First-principles data

outward diffusion of B at the Cu(111) surface (2.0 B atoms/nm², from its most stable site 2.15 to 4.3 Å deep to that up to 2.15 Å deep) was studied in r2SCAN+rVV10 on rescaled rev-vdW-DF2 geometries (remark: not checked against measurements), where its overall ΔE‡ (no ZPE correction) equals 1.05 eV. the elementary step CH₃NCH₂* → CH₃NCH* + H* over the silicon-terminated (021) facet of C49-phase TiSi₂ (axis convention a < c < b) was studied in rev-vdW-DF2, where its length of the breaking C-H bond in the transition state equals 1.59 Å, its magnitude of the imaginary frequency at the transition state in the rigid-slab approximation equals 915 cm-1, its net QTAIM charge on the adsorbate in the transition state equals -1.69 e and its zero-point vibrational energy correction to the forward reaction barrier equals -0.18 eV. Within r2SCAN-D4//PBE0-D3(BJ), the gas-phase reaction In(CF3)3 → In(CF3)2 + CF3 (remark: not checked against measurements) is found to have a bond dissociation enthalpy, ΔH_298 of 211.2 kJ/mol. The reaction [O]* + Mo(CO)6 → [O]Mo(CO)5* + CO at a full inhibitor layer of butanoic acid (bound by nPrCOOH → C4H7O* + O* + ½ H2; 3.9 per nm²) on bare molybdenum(110) (1.54 nm² periodic slab model) was studied in optB88-vdW//r2SCAN+rVV10 (remark: not checked against measurements; an unconfirmed saddle), where its transition-state energy relative to the separated reactants equals 1.34 eV and its activation barrier relative to the adsorbed state equals 1.96 eV. (cyclopentadienyl)tris(dimethylamido)hafnium adsorbed on a full inhibitor layer of acetic acid (bound by AcOH + NH2* → C2H3O2* + NH3; 4.3 per nm²), less one molecule per cell, on amorphous Si3N4 with 4.3 NH2 and 4.3 NH per nm² (1.16 nm² cell, gas at 10 Pa) was studied in transition-state theory on optB88-vdW//r2SCAN+rVV10 (remark: not checked against measurements; one patch of a glass that a learned potential made; the slab has a lower form; with estimated vibrations), where its log₁₀ of the equilibrium fractional surface coverage of the undissociated molecule at 250 °C, reactions excluded equals -5.0. A Cl–vacancy defect pair (Cl(O)–V(O)) in alpha-Al₂O₃ (charge 0, spin 1/2, about C1 symmetry, nucleus: O with 4 Al at 1.82 to 2.04 Å, 3.31 Å from the atom with the most spin) was studied in PBEsol on HSE06 geometries, where its isotropic part of the ¹⁷O hyperfine tensor equals -48.5 MHz, its anisotropic ¹⁷O hyperfine coupling constant b (A∥ = a + 2b) equals -4.89 MHz, its ¹⁷O nuclear quadrupole coupling e²Qq/h equals 2.61 MHz and its Voronoi spin population of the atom equals 0.043 electrons. Within optB88-vdW//rev-vdW-DF2, dissociation of adsorbed SiClI₃ into adsorbed SiI₃ and an adsorbed Cl atom on Si-terminated PtSi(011) (axes b < a < c) (remark: not checked against measurements; a pose with a barely broken bond is lower) is found to have a ΔEr (each adsorbed species calculated separately) of -1.53 eV. Within PBEsol ΔSCF on r2SCAN+rVV10 geometries, an F atom (bonded to Mo; accepting an H bond from O; one of 4 alike) of intact adsorbed MoF6 on amorphous InGaZnO4 with 6.9 OH per nm² (coverage 0.86 per nm²) (remark: not checked against measurements; one small patch, and a learned potential made the glass; the surface is metastable, as it has a lower form; at best metastable, as a reacted form is lower; a bond of the surface opens) is found to have a F 1s BE shift (reference: F attached to Mo in MoF₆ vapor) of -3.63 eV. Within r2SCAN on r2SCAN+rVV10 geometries, an F atom (in BF2; bonded to B; one of 2 alike) of reacted BF3 (split into CH3BF2 (with CH3 from the slab, with no bond to the surface) and F (on Si)) on SiO₂ (amorphous, Si-CH₃ coverage 4.1 nm⁻²) (surface concentration Γ = 0.69 nm⁻²) (remark: one small patch, and a learned potential made the glass; other products may be lower) is found to have an initial-state Bader charge of F (no core hole) of -0.84 e, a Bader charge on F in the core-hole state, including the charge of the hole of -0.01 e and a screening electrons gained by the adsorbate with the core hole (Bader count, which overstates charge transfer) of 0.24. Within PBEsol on rescaled r2SCAN geometries, a free-standing 0.94 nm diameter [110] nanowire of NiAl [Pm-3m] (24 atoms per repeat, as Al12Ni12, 300 K, current along the wire) (remark: not checked against measurements) is found to have a G_ball (ΔEF = -0.2 eV) of 7.40 G₀, a G_ball (ΔEF = -0.1 eV) of 7.30 G₀, a G_ball (ΔEF = +0.1 eV) of 9.54 G₀ and a G_ball (ΔEF = +0.2 eV) of 8.68 G₀. the gas-phase dissociative ionization e⁻ + CoCp(NH3) → CoCp + NH3⁺ + 2 e⁻ was studied in ωB97M-V//ωB97X-D3(BJ) (remark: not checked against measurements), where its thermochemical threshold at 0 K equals 11.41 eV. [Al(N(CH₃)₂)2F] adsorbed on the RhAl(110) slab with both Al and Rh in its terminating layer was studied in RPBE//rev-vdW-DF2 (remark: the same calculation in rev-vdW-DF2 missed its lab check on binding energies), where its ΔG_ads (harmonic approximation, 200 °C, 10 Pa) equals 0.36 eV, its ΔG_ads (harmonic approximation, 300 °C, 10 Pa) equals 0.68 eV and its ΔG_ads (harmonic approximation, 400 °C, 10 Pa) equals 0.99 eV. The reaction Si-CH3 + NH3 → Si-NH2 + CH4 of one molecule with one Si-CH3 bond in amorphous SiC:H dielectric whose H atomic fraction is 42% (represented by Si₄₀C₄₄H₆₀) (at one 1.89 Å bond picked as typical, with the attacked Si bonded to 4 C, and the leaving C to 3 H and 1 Si at angles of 104°, 109° and 122° to the bond, at the transition state) was studied in r2SCAN+rVV10 (remark: the glass is a bond-switching model), where its net Bader charge of the silicon atom under attack equals 2.73 e, its net Bader charge on the departing C equals -0.39 e, its Bader charge of the nitrogen from the molecule equals -1.46 e and its atoms-in-molecules (AIM) net charge of the transferred hydrogen equals 0.48 e. substitutional Mn on the Al site at the Σ5(310)[001] symmetric tilt grain boundary of CsCl-type RuAl (solute concentration per unit boundary area: 3.55 nm⁻²) was studied in r2SCAN, where its minimum Mn-Ru distance equals 2.52 Å, its minimum Mn-Al distance equals 2.53 Å, its minimum Mn-Mn internuclear distance equals 2.98 Å, its QTAIM (Bader) atomic charge of the Mn solute equals 0.48 e, its change in grain boundary normal expansion with respect to the clean boundary equals -0.02 Å and its m_Mn, magnetic moment of the Mn solute equals 3.63 μ_B. Within r2SCAN+rVV10//rev-vdW-DF2, the reaction Ni(iPr-amd)2* → Ni(CH3CH(CH3)NC(CH3)NC(CH3)CH3)(iPr-amd)* + H* on Ni-terminated δ-Ni2Si(100) (axes b < a < c) (iPr-amd: N,N'-diisopropylacetamidinate) (remark: the same calculation in rev-vdW-DF2 missed its lab check; the barrier may be too low, as DFT didn't follow the whole path) is found to have an activation energy from the adsorbed reactant of 0.92 eV and an apparent activation barrier, referenced to the gas-phase reactant of -2.71 eV. Within r2SCAN, an O atom (of a hydroxyl; neighbours Ga at 2.06 Å (which has 5 O), In at 2.25 Å (5 O); H at 0.980 Å; 0.98 Å from the defect) at interstitial H (charge -1; as a hydroxyl; nearest metals Ga at 2.5 Å, In at 2.6 Å, Ga at 2.8 Å, In at 3.2 Å and In at 3.3 Å) in amorphous In-Ga oxide (In:Ga = 1:1) (remark: such values missed their lab check; a learned potential made the glass; metals trap two of the electrons, and in HSE06 such forms are almost never as stable as charge +1) is found to have a NQCC C_Q for ¹⁷O of -5.09 MHz and an electric-field-gradient (EFG) asymmetry η of 0.64. Within r2SCAN with a full core hole, an O atom (neighbours In at 2.09 Å (which has 5 O), In at 2.15 Å (6 O), Ga at 2.16 Å (5 O), In at 2.38 Å (6 O)) in amorphous In-Ga oxide (In:Ga = 3:1) (defect-free, quenched sample 4, 1 eV broadening, energy scale calibrated to ZnO's measured peak) (remark: not checked against measurements; a learned potential made the glass) is found to have a X-ray absorption cross-section σ at O K-edge peak 1 of 2 of 1.13 Mb and a σ_peak (O K-edge, 2nd of 2 peaks) of 0.69 Mb. the intermediate in the aqueous cleavage of the Si-O bond of Si(C(CH3)3)(OH)2-OSiH3 (a cluster model of a low-k film or a silane's monolayer) by OH⁻ (3 further explicit waters, etchant at 1 mol/L, associative path; at this point: adduct) was studied in ωB97M-V/SMD//B3LYP-D4, where its Wiberg bond index of the Si–O bond to the leaving group equals 0.54, its IAO partial charge of the central Si equals 1.73 e and its q_IAO(leaving O) equals -1.04 e. Within ωB97X-D3(BJ), gaseous OsOCl⁻ (singlet, anion of: chlorooxoosmium) is found to have a harmonic vibrational wavenumber (mode 1 of 4, in increasing order) of 49 cm-1, a harmonic vibrational wavenumber (mode 2 of 4, in increasing order) of 52 cm-1, a harmonic vibrational wavenumber (mode 3 of 4, in increasing order) of 331 cm-1 and a harmonic vibrational wavenumber (mode 4 of 4, in increasing order) of 954 cm-1. W(CH₃)₃(CH)* → W(CH₃)₃* + CH* on W(110) was studied in RPBE//rev-vdW-DF2 (remark: this method puts whole depositions too far uphill), where its ΔEr (each adsorbed species calculated separately) equals -0.36 eV. Within ωB97X-D3(BJ), gaseous GeOCl2 (name: dichlorooxogermanium) is found to have a Hirshfeld charge q(Ge) of 0.57 e, a Hirshfeld charge q(O) of -0.42 e and a charge on each chlorine atom by Hirshfeld partitioning of -0.07 e. [Co(C₂H₈N₂)(H₂O)₄]²⁺ = [Co(C₂H₈N₂)(OH)(H₂O)₂]⁺ + H₂O + H⁺ (aqueous) (ligand, in any protonation state: ethylenediamine) was studied in ωB97M-V/SMD//B3LYP-D4 with no outer waters and a literature proton hydration energy (remark: this method missed its lab check; the method's mean absolute error on like measurements is 4.1 log units), where its acid dissociation exponent at 25 °C equals 10.1 and its standard-state reaction Gibbs free energy (25 °C) equals 57.8 kJ/mol. The etch step *In + *PH2 + HCl(g) → *In-Cl + PH3(g) (HCl turning PH2 into PH3; once the site has reacted with 2 HCl) on clean (110) surface of InP (in-plane supercell area: 1.47 nm2) was studied in HSE06-D3(BJ)//r2SCAN+rVV10 (remark: not checked against measurements; the reference surface relaxed to a lower form), where its pre-reaction adsorption energy, negative for a bound state equals -0.74 eV, its energy of reaction between the separated reactants and the separated products equals -0.12 eV, its reaction energy ΔE = E(separated products) − E(separated reactants), best site found equals -0.47 eV and its reaction energy before product desorption, relative to the separated reactants equals -0.37 eV. Within HSE06, a Ga vacancy near the interface of Al2O3 on GaN(0001) (4.2 Å deep in GaN from interface 2, the N-polar (0001̄) face of GaN in contact with Al₂O₃, 4-fold N coordinated) (remark: one site in one model; this method missed its lab check) is found to have an isotropic part of the 14N hyperfine tensor at the atom with the largest spin, charge state -2 of 38.9 MHz. A free-standing [110] nanowire (d = 0.63 nm) of Nb [#229] (longitudinal transport at 300 K, 8 atoms per period) was studied in PBEsol on rescaled r2SCAN geometries (remark: not checked against measurements; very sensitive to the Fermi level), where its ballistic Landauer conductance equals 3.08 G₀, its Sharvin conductance per unit area equals 0.783 ×10¹⁵ S/m², its ballistic G/A as a fraction of the bulk value equals 0.409 and its (σ/τ)/(σ/τ)_bulk at equal constant τ equals 0.259. Within ωB97X-D3(BJ), gaseous Ni(CO)2(thf)⁻ (doublet, in loosely held pieces, anion of: dicarbonyl(tetrahydrofuran)nickel) is found to have a zero-point vibrational energy of 3.618 eV. Within r2SCAN with HSE06 band edges, the Fe interstitial (Feᵢ) in t-HfO₂ (at the chemical-potential limit giving the lowest formation energy, Δμ(Fe) = 0 eV (elemental reference)) (remark: a lower state may be missing; not checked against measurements) is found to have a defect formation energy ΔHD,q (q = +5, EF = EV) of -9.79 eV, a defect formation energy ΔHD,q (q = +4, EF = EV) of -8.48 eV, a defect formation energy ΔHD,q (q = +3, EF = EV) of -6.43 eV, a defect formation energy ΔHD,q (q = +2, EF = EV) of -3.65 eV, a defect formation energy ΔHD,q (q = +1, EF = EV) of -0.11 eV and a defect formation energy ΔHD,q (q = 0, EF = EV) of 4.88 eV. Within PBEsol, interstitial C at the coincidence interface of Pnma NiSi(010) with Ta-terminated WC-type TaN(0001) (Γ = 1/1.42 atoms/nm², 5:19 interface supercell, twisted by 7.4°, TaN lattice strained 3.5% and -3%) (remark: the same calculation in r2SCAN missed its lab check; an idealized interface, with no sites tried inside the TaN; the conductor would break within itself first) is found to have a Rice-Wang strengthening energy per solute atom (positive = strengthening, negative = embrittling), solute remaining on the NiSi surface of 0.09 eV. Within harmonic transition-state theory on r2SCAN+rVV10//rev-vdW-DF2, the reaction N2* → 2 N* on Al/Ir-terminated IrAl(110) (remark: the same calculation in rev-vdW-DF2 missed its lab check on barriers; a much lower path may exist) is found to have a log10 of the forward rate coefficient in s⁻¹ at 200 °C of -20.0, a log10 of the forward rate coefficient in s⁻¹ at 300 °C of -14.5, a log10 of the forward rate coefficient in s⁻¹ at 400 °C of -10.6, a lg(k_rev/s⁻¹) at 300 °C, site-normalised, unit coverages of -8.5 and a log10 of the probability of reaction per surface impingement from the gas at 300 °C of -24.2. Within r2SCAN, the 30° Shockley partial in Ge [Fd-3m] (Burgers vector 1/6⟨112⟩, line along ⟨110⟩, glide plane (111), core structure: glide set, with its core atoms paired along the line, dipole array with cores 19 Å apart) (remark: not checked against measurements) is found to have a shortest Ge–Ge bond in the dislocation core of 2.41 Å and a d_max(Ge–Ge) at the core of 2.57 Å. the reaction Al(CH3CH(CH2)CH3)(acac)* → Al(CH3CH(CH2)CH3)* + acac* on Al/Sc-terminated Al3Sc(111) (acac: acetylacetonate) was studied in harmonic transition-state theory on RPBE//rev-vdW-DF2 (remark: DFT didn't follow the whole path), where its log10 of the forward rate coefficient in s⁻¹ at 200 °C equals 7.8, its log10 of the forward rate coefficient in s⁻¹ at 300 °C equals 8.7, its log10 of the forward rate coefficient in s⁻¹ at 400 °C equals 9.3 and its lg(k_rev/s⁻¹) at 300 °C, site-normalised, unit coverages equals 4.9. A F substitutional on N (F(N)) in hexagonal GaN (charge +1, spin 1/2, about Cs symmetry, nucleus: N with 4 Ga at 1.94 to 1.95 Å, 1.95 Å from the atom with the most spin, mean of 2 alike) was studied in DD-PBE0 on HSE06 geometries (remark: this charge is never the stable one), where its ¹⁴N isotropic hyperfine coupling constant equals 23.5 MHz, its ¹⁴N anisotropic hyperfine constant b (A∥ = a + 2b) equals 2.63 MHz, its ¹⁴N NQCC equals -0.13 MHz and its Voronoi spin population of the atom equals 0.059 electrons.